Crystal  Space group  Functional  Result
V3OF11  P1  r2SCAN+U+rVV10 shifted to the HSE06 gap  long-wavelength limit of the optical refractive index n_∞ 1.76; ε_∞ 3.10; n at 589 nm 1.80; Δn(λ → ∞) 0.138; birefringence at 589 nm 0.142; Abbe number 25
VIrGe  F-43m  r2SCAN shifted to the HSE06 gap  long-wavelength limit of the optical refractive index n_∞ 4.64; ε_∞ 21.5; n at 589 nm 6.89; E_onset (direct absorption, α = 1/μm) 1.89 eV; computed absorption onset relative to the band gap 0.63 eV; E_onset (direct absorption, α = 10/μm) 1.90 eV
K2SmYO4  P2/m  r2SCAN shifted to the HSE06 gap  long-wavelength limit of the optical refractive index n_∞ 1.81; ε_∞ 3.28; n at 589 nm 1.84; Δn(λ → ∞) 0.077; birefringence at 589 nm 0.083; Abbe number 40
Sr4CoHfO8  Cmmm  r2SCAN+U shifted to the HSE06 gap  long-wavelength limit of the optical refractive index n_∞ 2.11; ε_∞ 4.44; n at 589 nm 2.22; Δn(λ → ∞) 0.071; birefringence at 589 nm 0.100; Abbe number 11